Calculated properties

Calculations on Cu3Au7 (P4/mmm, tetragonal) (gap: HSE06, wavelength: 205, period: 100, width: 30, height: 150) with PBEsol, with independent particles yield a film's refractive index n at 205 nm of 1.64 and a film's extinction coefficient k at 205 nm of 1.48.